Calculated properties

compound & system & functional & remark & substrate work function before coating [eV] \\
\hline
bare (110)-oriented tungsten surface & ordered monolayer of the sulfonic acid C8H18O3S (R-SO3H → RSO3* + ½ H2, R = octyl), 1-molecule cell, 3.54 molecules/nm² & optB88-vdW on rev-vdW-DF2 geometries & not checked against measurements; noisy by about 0.05 eV & 5.06 \\
bare Cu(100) & ordered monolayer of the thiol C18H38S (R-SH → RS* + ½ H2, R = octadecyl), 5.26 molecules per nm², 2 per cell & optB88-vdW on rev-vdW-DF2 geometries & not checked against measurements; noisy by about 0.05 eV & 4.83 \\
bare Mo(110) & ordered monolayer of the carboxylic acid C13H23F3O2 (R-COOH → RCOO* + ½ H2, R = 12,12,12-trifluorododecyl), 4.77 molecules per nm², 1 per cell & optB88-vdW on rev-vdW-DF2 geometries & not checked against measurements; noisy by about 0.05 eV & 4.85 \\
bare (111)-oriented gold surface & ordered monolayer of the phosphonic acid C8H19O3P (R-PO(OH)2 → RPO3* + H2, R = octyl), 1-molecule cell, 4.58 molecules/nm² & optB88-vdW on rev-vdW-DF2 geometries & not checked against measurements; noisy by about 0.05 eV; without the herringbone reconstruction & 5.46 \\
bare Ag(111) & ordered monolayer of the carboxylic acid C9H18O2 (R-COOH → RCOO* + ½ H2, R = octyl), 5.56 molecules per nm², 2 per cell & optB88-vdW on rev-vdW-DF2 geometries & not checked against measurements; noisy by about 0.05 eV & 4.79 \\
bare (0001)-oriented ruthenium surface & ordered monolayer of the amine C4H11N (R-NH2 → RNH2*, R = butyl), 1-molecule cell, 3.97 molecules/nm² & optB88-vdW on rev-vdW-DF2 geometries & not checked against measurements; noisy by about 0.05 eV & 5.32 \\
bare (111)-oriented iridium surface & ordered monolayer of the thiol C18H38S (R-SH → RS* + ½ H2, R = octadecyl), 1-molecule cell, 5.24 molecules/nm² & r2SCAN+rVV10 on rev-vdW-DF2 geometries & not checked against measurements & 5.64 \\
bare (0001)-oriented cobalt surface & ordered monolayer of the phosphonic acid C12H27O3P (R-PO(OH)2 → RPO3H* + ½ H2, R = dodecyl), 1-molecule cell, 3.17 molecules/nm² & optB88-vdW on rev-vdW-DF2 geometries & not checked against measurements; noisy by about 0.05 eV & 5.24 \\